BaLaCu2Sb2 [P-3m1, #164] by PBEsol -> B0 64 GPa